Simulation summary

According to PBEsol0, HfTi2SiO8 in Cmm2 (at 1.5 GPa) has a calculated bandgap of 4.12 eV.
According to r2SCAN, RbCsC2N2 in Pmm2 has a calculated bandgap of 5.48 eV.